First-principles data

When Si3C (Imm2) ((001) biaxial strain, ε = -4.5%) is calculated with GFN1-xTB (tight binding), the frequency of the lowest Γ-point optical mode (negative values denote imaginary frequencies) is 55.32 cm-1. When ZrRuCoSi2 (I-4m2) is calculated with SevenNet-0 (machine-learned potential), the frequency of the lowest Γ-point optical mode (negative values denote imaginary frequencies) is 122.8 cm-1. We ran MACE-MPA-0 (machine-learned potential) on Sc3NbO (Pm-3m) and found that its frequency of the lowest Γ-point optical mode (negative values denote imaginary frequencies) is 38.89 cm-1. We ran PET-OMat-S (machine-learned potential) on PdTe2 (P-3m1) (-1.5% uniaxial strain along [0001]) and found that its frequency of the lowest Γ-point optical mode (negative values denote imaginary frequencies) is 73.75 cm-1. When Zn2ZrTiO6 (R3) is calculated with DFT (r2SCAN), the frequency of the lowest Γ-point optical mode (negative values denote imaginary frequencies) is 106.6 cm-1. When CaLaPd2As2 (P-3m1) (+1.2% uniaxial strain parallel to [11-20]) is calculated with DFT-PBEsol, the frequency of the lowest Γ-point optical mode (negative values denote imaginary frequencies) is 58.93 cm-1. When CdSnS3 (R-3) is calculated with r²SCAN+D3(BJ), the frequency of the lowest Γ-point optical mode (negative values denote imaginary frequencies) is 46.95 cm-1. When TaAg2Ga3 (P4mm) is calculated with DFT (r2SCAN), the frequency of the lowest Γ-point optical mode (negative values denote imaginary frequencies) is -26.44 cm-1.